Calculated properties

DFT-r2SCAN run on half-Heusler TiNiGe [F-43m] finished: vL (polycrystal) = 6.521 km s⁻¹, transverse wave speed cT in a polycrystalline solid = 3.745 km s⁻¹, ΘD (elastic) = 504.7 K
DFT-HSE06 run on NaBa2O6At [Fm-3m] finished: vL (polycrystal) = 4.629 km s⁻¹, transverse wave speed cT in a polycrystalline solid = 2.699 km s⁻¹, ΘD (elastic) = 358.9 K
DFT-PBEsol run on Sr₃CaRh₂Ag₂N₂ [Fmmm, No. 69] finished: vL (polycrystal) = 4.548 km s⁻¹, transverse wave speed cT in a polycrystalline solid = 2.515 km s⁻¹, ΘD (elastic) = 303.3 K
DFT-PBEsol run on Ca₄Pt₄Si₃Ge [R3, No. 146] finished: vL (polycrystal) = 3.891 km s⁻¹, transverse wave speed cT in a polycrystalline solid = 1.490 km s⁻¹, ΘD (elastic) = 181.7 K
DFT-PBEsol run on CoNiCu4 [Cm] finished: vL (polycrystal) = 5.438 km s⁻¹, transverse wave speed cT in a polycrystalline solid = 2.697 km s⁻¹, ΘD (elastic) = 405.1 K
DFT-PBEsol run on Hf5ZrAlAs2 [Amm2] finished: vL (polycrystal) = 4.543 km s⁻¹, transverse wave speed cT in a polycrystalline solid = 2.527 km s⁻¹, ΘD (elastic) = 313.1 K
DFT-PBEsol run on FePtPdNi [R3m] finished: vL (polycrystal) = 5.136 km s⁻¹, transverse wave speed cT in a polycrystalline solid = 2.675 km s⁻¹, ΘD (elastic) = 377.8 K
DFT-PBEsol run on Au₂Cu₄MgZn [C222, No. 21] finished: vL (polycrystal) = 4.126 km s⁻¹, transverse wave speed cT in a polycrystalline solid = 1.859 km s⁻¹, ΘD (elastic) = 260.7 K
DFT-PBEsol run on TiNb₂Sn [F-43m, No. 216] finished: vL (polycrystal) = 4.961 km s⁻¹, transverse wave speed cT in a polycrystalline solid = 1.939 km s⁻¹, ΘD (elastic) = 250.9 K
DFT-PBEsol run on Ba4Mg3Cd [Im-3m] finished: vL (polycrystal) = 2.913 km s⁻¹, transverse wave speed cT in a polycrystalline solid = 1.668 km s⁻¹, ΘD (elastic) = 163.8 K
DFT-PBEsol run on BaSrIn₂P₂ [Imma, No. 74] finished: vL (polycrystal) = 3.699 km s⁻¹, transverse wave speed cT in a polycrystalline solid = 2.126 km s⁻¹, ΘD (elastic) = 227.1 K
SevenNet-0 (machine-learned potential) run on NbMnFeAl [F-43m] finished: vL (polycrystal) = 6.588 km s⁻¹, transverse wave speed cT in a polycrystalline solid = 3.250 km s⁻¹, ΘD (elastic) = 457.8 K
DFT-PBEsol run on PdNi₃ [R-3m, No. 166] finished: vL (polycrystal) = 5.823 km s⁻¹, transverse wave speed cT in a polycrystalline solid = 3.040 km s⁻¹, ΘD (elastic) = 447.0 K
DFT-PBEsol run on VNbO₄ [C2/m, No. 12] finished: vL (polycrystal) = 7.461 km s⁻¹, transverse wave speed cT in a polycrystalline solid = 3.560 km s⁻¹, ΘD (elastic) = 514.9 K
DFT-PBEsol run on Ta₂VIr₃Rh₃Co₃ [P-1, No. 2] finished: vL (polycrystal) = 5.919 km s⁻¹, transverse wave speed cT in a polycrystalline solid = 3.394 km s⁻¹, ΘD (elastic) = 474.5 K
DFT-PBEsol run on Rh₃Ni [I4/mmm, No. 139] finished: vL (polycrystal) = 6.198 km s⁻¹, transverse wave speed cT in a polycrystalline solid = 3.428 km s⁻¹, ΘD (elastic) = 485.9 K
DFT-PBEsol run on Al₃Sb₂As [Cmcm, No. 63] finished: vL (polycrystal) = 4.419 km s⁻¹, transverse wave speed cT in a polycrystalline solid = 2.081 km s⁻¹, ΘD (elastic) = 251.0 K
DFT-PBEsol run on TaTi₃Cu₃ [P6mm, No. 183] finished: vL (polycrystal) = 5.261 km s⁻¹, transverse wave speed cT in a polycrystalline solid = 2.666 km s⁻¹, ΘD (elastic) = 366.1 K
DFT-PBEsol run on NbCo₆Al₅ [Cmmm, No. 65] finished: vL (polycrystal) = 6.826 km s⁻¹, transverse wave speed cT in a polycrystalline solid = 3.682 km s⁻¹, ΘD (elastic) = 537.4 K
MACE-MPA-0 (machine-learned potential) run on In₆AlGa₃P₂As₈ [C2, No. 5] finished: vL (polycrystal) = 4.326 km s⁻¹, transverse wave speed cT in a polycrystalline solid = 2.268 km s⁻¹, ΘD (elastic) = 253.0 K
PET-OMat-S (machine-learned potential) run on fluorite-type CoSi₂ [Fm-3m, No. 225] finished: vL (polycrystal) = 7.558 km s⁻¹, transverse wave speed cT in a polycrystalline solid = 3.999 km s⁻¹, ΘD (elastic) = 568.7 K; vs expt.: Debye temperature 510 K
DFT-PBEsol run on Ca₃HfSn₂N₆ [C2/m, No. 12] finished: vL (polycrystal) = 6.709 km s⁻¹, transverse wave speed cT in a polycrystalline solid = 3.950 km s⁻¹, ΘD (elastic) = 554.8 K
PET-MAD-S 1.6 (machine-learned potential) run on TaNbWMo [F-43m, No. 216] finished: vL (polycrystal) = 4.281 km s⁻¹, transverse wave speed cT in a polycrystalline solid = 2.169 km s⁻¹, ΘD (elastic) = 282.2 K
DFT-PBEsol run on Cs₂ZnSnTeSe₃ [Cm, No. 8] finished: vL (polycrystal) = 2.588 km s⁻¹, transverse wave speed cT in a polycrystalline solid = 1.442 km s⁻¹, ΘD (elastic) = 149.6 K